Simulation summary

CaAuIn in P63/mmc was studied in r²SCAN, where its interband ε2 (0.5 eV) equals 20, its interband ε2 (0.75 eV) equals 18, its interband ε2 (1 eV) equals 16, its interband ε2 (1.25 eV) equals 16, its interband ε2 (1.5 eV) equals 13 and its interband ε2 (2 eV) equals 21. Within r²SCAN, Zr4TaZn3 in P4/mmm is found to have a theoretical band gap of 0.00 eV. Ba2IBrF2 in P4mm was studied in r2SCAN+rVV10, where its electrons per atom (filled shells, F 2p) equals 5.8 and its band centre from the valence band top (filled shells, F 2p) equals -3.31 eV. Sr2Ca2Bi2Cu3O10 in I4/mmm was studied in r²SCAN, where its net moment equals 0.00 μB per atom. Within r2SCAN shifted to the HSE06 gap, Sr3Rh2O6 in R-3c is found to have a refractive index at long wavelengths of 2.27, an electronic permittivity of 5.16, a refractive index at 589 nm of 2.41, a birefringence at long wavelengths of 0.367, a birefringence at 589 nm of 0.495 and an onset of direct absorption at 1 per μm of 2.71 eV. Within r²SCAN, Sr5InAl2 in I4/mcm is found to have a volume of 38.4 Å³ per atom. Within r²SCAN, Mg3Ag4 in R-3 is found to have an interband ε2 (3 eV) of 4.2 and an interband ε2 (5 eV) of 2.7. Tb3Pt2Ga9 in Immm was studied in r²SCAN, where its colour CIELAB (L*) equals 79, its colour CIELAB (a*) equals 1, its colour CIELAB (b*) equals 0.00 and its colour CIELAB (C*) equals 1. FrAuUSe3 in Cmcm was studied in r2SCAN+rVV10, where its sizes of spin moments (with spin-orbit coupling, U) equals 1.93 μB and its net spin moment (with spin-orbit coupling) equals 1.89 μB per formula unit. Within r²SCAN, Bi2ZnB2O7 in Pba2 is found to have a hole mass (along c) of 3.8 m_e, a hole mass (along a) of 5.7 m_e and a hole mass (along b) of 8.4 m_e. AlMo4S8 in F-43m was studied in r²SCAN, where its energy above hull equals 0.0 meV/atom, its cohesive energy equals 4.83 eV/atom and its density equals 4.73 g/cm³. Ba2Ir4Sn3Sb in P-4m2 was studied in r²SCAN, where its states at the Fermi level equals 0.54 per eV per atom. Within r2SCAN+rVV10, recoil-free γ-ray resonance absorption by neptunium-237 in K2MnNp2Se6 in C2/m is found to have an isomer shift against NpAl2 (Np) of 1 mm/s. MoOF in C2/m was studied in r2SCAN+U+rVV10, where its shear modulus equals 42.4 GPa, its Young's modulus equals 105 GPa, its Poisson ratio equals 0.24, its density equals 5.73 g/cm³, its hydrostatic bulk modulus equals 38.7 GPa and its universal anisotropy index equals 7.3. HoPdZn in P-62m was studied in r²SCAN, where its field gradient Vzz (Zn) equals 1.09 ×10²¹ V/m², its field gradient's asymmetry (Zn) equals 0.92, its quadrupole coupling size (Zn) equals 3.20 MHz and its highest NQR line (Zn) equals 0.858 MHz. Within r2SCAN+rVV10, K8OI3Br3 in R-3m is found to have an electrons per atom (filled shells, K 3p) of 6.0, a band centre from the valence band top (filled shells, K 3p) of -13.73 eV, an electrons per atom (filled shells, O 2p) of 5.4, a band centre from the valence band top (filled shells, O 2p) of -0.03 eV, an electrons per atom (filled shells, I 5p) of 5.7 and a band centre from the valence band top (filled shells, I 5p) of -2.35 eV.